Calculated properties

Q: What does HSE06 give for Hg$_{3}$AsO$_{4}$ (space group P2$_{1}$/c, no. 14)?
A: The calculated band gap is 1.66 eV.

Task: estimate the HSE06 result for LaRh$_{3}$BP (space group Cmcm, no. 63).
Answer: calculated band gap 0.00 eV

Task: estimate the r2SCAN+rVV10 result for KVS$_{2}$ (space group C2/c, no. 15).
Answer: calculated band gap 0.64 eV

Q: What does r2SCAN give for Dy$_{3}$ReO$_{7}$ (space group C222$_{1}$, no. 20) (remark: 4f levels left out)?
A: The calculated band gap is 0.57 eV.